[r²SCAN+rVV10] C6H14N4O6 in P21/c: convex hull distance ΔE_hull = 110 meV/atom, E_coh per atom = 4.45 eV/atom, mass per unit volume = 1.59 g/cm^3
[r2SCAN] PtSbP in P21/c: reflectance (λ = 450 nm) = 54 %, reflectance (λ = 550 nm) = 53 %, reflectance (λ = 633 nm) = 52 %, reflectance (λ = 650 nm) = 52 %
[r²SCAN+rVV10 shifted to the HSE06 gap] NpBr2Cl3 in Imm2: theoretical E_onset − Eg = 0.08 eV, absorption threshold for vertical transitions at α = 10 μm⁻¹ = 2.47 eV, direct-transition absorption coefficient α(589 nm) = 0.42 per μm, η_max of an ideal 0.5 μm thick solar cell (direct transitions only) = 18.7 %
[r2SCAN] CsTc(O2)2NCl in P212121: number of 2p electrons per nitrogen atom in filled states = 3.4, occupied N 2p band center relative to the valence band maximum = -3.11 eV, number of 3p electrons per chlorine atom in filled states = 5.5, occupied Cl 3p band center relative to the valence band maximum = -2.32 eV